First-principles data

Compound  Space group  Case  Theory  Remark  Result
trigonal GdAu3O6  No. 164  -  r2SCAN  -  crystallographic density D_x 9.72 g/cm3; ΔE vs. competing phases -18 meV/atom; energy of cohesion 4.24 eV/atom
tetragonal Hg2GeTe4  No. 82  temperature: 300  derived from AMSET without the carriers' screening of phonons (r²SCAN's bands fitted to HSE06's, with spin-orbit coupling), and from the phonons' Boltzmann equation (r²SCAN+rVV10)  -  maximum n-type thermoelectric figure of merit at 600 K (κ_L scaled from 300 K) 0.58
tetragonal GaGe6As  No. 121  -  r2SCAN  -  V/N 23 Å³/atom
orthorhombic K2BaHgSb2  No. 26  -  r²SCAN+rVV10  -  V/N 35 Å³/atom
RuBe4Si  F-43m  temperature: 300  Boltzmann equation in PET-MAD, on a structure that the potential relaxed and DFT didn't  without scattering by electrons  direction-averaged lattice thermal conductivity at 300 K from the phonon BTE with a machine-learning interatomic potential 19.57 W/mK; κ_L along the highest-κ_L direction (BTE, MLIP, 300 K) 19.57 W/mK; smallest principal value of the MLIP-based BTE lattice thermal conductivity tensor at 300 K 19.57 W/mK; ratio of maximum to minimum directional lattice thermal conductivity at 300 K from the Boltzmann transport equation with a machine learning interatomic potential 1.00; average isotopically pure lattice thermal conductivity at 300 K (BTE, machine-learning potential) 20.37 W/mK; κ_lat (a axis, 300 K, MLIP-BTE) 19.57 W/mK
Hg3S2O7  C2/c  -  rev-vdW-DF2  -  V/N 17 Å³/atom
hexagonal Ti4GeB2N2  No. 187  (20-21)-oriented surface  r2SCAN  -  surface energy γ 2.1 J m⁻²
cubic Ni3ZnC  No. 221  -  r2SCAN  -  V/N 10 Å³/atom
orthorhombic bismuth metasilicate  No. 36  -  HSE06 with spin-orbit coupling  -  CB-edge spin splitting Δ_c from HSE06 196 meV; CBM k-linear spin-splitting strength (HSE06+SOC) 0.83 eV Å; Rashba contribution to the spin texture at the conduction band edge (HSE06) 29 %; HSE06 single-axis weight of the spin polarisation at the bottom of the conduction band 95 %; overall single-axis fraction of the CBM spin texture (HSE06) 94 %; ΔE_valley (VBM, HSE06) 0.000 meV
triclinic In4B9Se9  No. 2  -  r2SCAN  -  crystallographic density D_x 3.68 g/cm3; ΔE vs. competing phases 129 meV/atom; energy of cohesion 4.28 eV/atom
NiAs-type magnesium telluride  -  -  r²SCAN+rVV10  -  phonon thermal conductivity κ_ph in the direction where it is highest, from the Boltzmann equation with r2SCAN at 300 K 3.75 W/mK
CuAu-ordered copper aluminium diselenide  -  temperature: 300  Boltzmann equation in r²SCAN  -  BTE-calculated mean phonon thermal conductivity κ_ph at 300 K using the r²SCAN functional 8.10 W/mK; lattice thermal conductivity along the least conductive direction at 300 K (BTE, r2SCAN) 6.73 W/mK; κ_L anisotropy (max/min) at 300 K from the r²SCAN phonon BTE 1.31; mean relative phonon linewidth at 300 K (r2SCAN) 1.6 %; r2SCAN BTE coherent share of κ_lat at 300 K 1.00 %
orthorhombic Sr3AgHBrF3  No. 44  (010)-oriented surface  r2SCAN  -  surface energy γ 0.6 J m⁻²
cubic KBa3Ca12Nb16O48  No. 202  wavelength: 633, thickness: 10  r2SCAN  -  polarization contrast in reflectance at 633 nm 0 points; CIELAB a* − b* 43
Li2Ag  P6/mmm  -  PBEsol  -  theoretical energy gap 0.0 eV
monoclinic BaCuAuO4  No. 12  -  r2SCAN  -  shear modulus 29 GPa; modulus of elasticity 76 GPa
MgFeSi(PO4)3  R3c  -  r²SCAN+U  -  theoretical smallest direct gap 3.38 eV
orthorhombic TiTaO4  No. 35  double counting: fixed, bands: r2scan, kelvin: 600, wavelength: 5000  r²SCAN+DMFT at 600 K with no U on the anions and a fixed double counting, paramagnetic, from the conductivity under 0.5 eV  -  ħω_p (DMFT, σ(ω) integrated from 0 to 0.5 eV) 1.74 eV
orthorhombic Mg2HgCdS4  No. 25  (001)-oriented surface  r2SCAN  may be polar  surface energy γ 1.2 J m⁻²
trigonal Hf2CO2  No. 164  -  r2SCAN  -  crystallographic density D_x 11.42 g/cm3; ΔE vs. competing phases 166 meV/atom; energy of cohesion 7.75 eV/atom
trigonal NaGa3SnP4  No. 156  temperature: 300  HSE06  -  c-axis κ_l at T = 300 K obtained by solving the BTE at the HSE06 level 1.34 W/mK
monoclinic cadmium iodate (Cd(IO3)2)  No. 14  -  r²SCAN+rVV10  -  bulk modulus K 39 GPa
half-Heusler ZrCoAs  -  carriers: holes  a thermal average over PBEsol's bands (fitted to HSE06's, with spin-orbit coupling)  -  hole conductivity effective mass (HSE06 bands) 1.242 m_0
hexagonal KNbO2  No. 194  -  r²SCANh  -  theoretical energy gap 1.9 eV